{"compound": "ZrSi2", "space_group": "Cmcm", "system": "+1% biaxial strain in the (010) plane", "method": "PET-MAD-S 1.6 (machine-learned potential)", "strain energy [meV atom⁻¹]": 2.763, "mean in-plane stress σ_∥ (positive = tensile) [GPa]": 2.584}